{"compound": "Hg2MgSeTe2", "space_group": "#156", "system": "fixed MgCd2SeTe2 cell", "method": "PET-MAD-S 1.6 (machine-learned potential)", "elastic constant C44 [GPa]": 10.65, "Poisson's ratio (Hill average)": 0.368, "longitudinal speed of sound in a polycrystal [km/s]": 2.999, "transverse speed of sound in a polycrystal [km/s]": 1.370, "elastic Debye temperature [K]": 144.2}
{"compound": "CaCd2ZnO4", "space_group": "Cm", "method": "mBJ", "hole mass (harmonic mean over directions) [m_e]": 1.236}